Q: What does r2SCAN on r2SCAN+rVV10 geometries give for an N atom (in a molecule with no bond to the surface; bonded to 2 C; accepting an H bond from O) of intact adsorbed pyridine on a-SiO2 (4.1 OH/nm²) (θ = 0.69 nm⁻²) (remark: one small patch, and a learned potential made the glass; the surface is metastable, as it has a lower form)?
A: The N Bader charge (ground state) is -1.35 e, the N Bader charge (core-hole state, incl. hole charge) is -1.20 e and the extra electrons in the adsorbate's Bader volumes with the core hole relative to the ground state (overestimate of charge transfer) is 0.12.

Task: estimate the r2SCAN on r2SCAN+rVV10 geometries result for a surface N atom (bonded to H and Si, and to Si of the adsorbate; donating an H bond to N; 0.1 Å below the adsorbate-free surface's top heavy atom) beside the adsorbed product of the step N-H* + SiCl4 → N-SiCl3* + HCl on β-Si3N4(0001) termination carrying 6.0 NH2 + 6.0 NH per nm² (θ = 0.67 nm⁻²) (remark: the product may have lower forms).
Answer: N Bader charge (ground state) -2.06 e and N Bader charge (core-hole state, incl. hole charge) -1.61 e

Task: estimate the r2SCAN on r2SCAN+rVV10 geometries result for an N atom (bonded to O, and to Ti of the surface) of intact adsorbed NO on bare (100) face of TiN (θ = 0.86 nm⁻²).
Answer: N Bader charge (ground state) -0.42 e, N Bader charge (core-hole state, incl. hole charge) -0.59 e and extra electrons in the adsorbate's Bader volumes with the core hole relative to the ground state (overestimate of charge transfer) 0.96

Q: What does DFT-r2SCAN give for phosphorus incorporated on the gallium sublattice in wurtzite gallium nitride (P63mc) (charge state +2)?
A: The mean Bader charge on 4 N atoms at 1.7 Å from the defect centre is -1.83 e and the mean Bader charge on 11 Ga atoms at 3.2 Å from the defect centre is 1.62 e.

Task: estimate the DFT-r2SCAN result for osmium incorporated on the aluminum sublattice in wurtzite aluminum nitride (P63mc) (charge state +1).
Answer: mean Bader charge on 3 N atoms at 2.0 Å from the defect centre -1.94 e, net Bader charge of one nitrogen atom located 2.1 Å from the centre of the defect -2.01 e, net Bader charge of one nitrogen atom located 2.7 Å from the centre of the defect -2.33 e, mean Bader charge on 3 Al atoms at 2.9 Å from the defect centre 2.40 e, mean Bader charge on 6 Al atoms at 3.2 Å from the defect centre 2.40 e and net Bader charge of one aluminum atom located 3.3 Å from the centre of the defect 2.40 e

Task: estimate the r2SCAN on r2SCAN+rVV10 geometries result for an N atom (in C6H19N2Si, which has no bond to the surface; bonded to H, 2 C and Si) of reacted SiMe2(NMe2)2 (turned into C6H19N2Si (with H from the slab, with no bond to the surface)) on (0001) surface of ruthenium with every fcc hollow occupied by one hydrogen atom (θ = 0.99 nm⁻²) (remark: other products may be lower).
Answer: N Bader charge (ground state) -1.40 e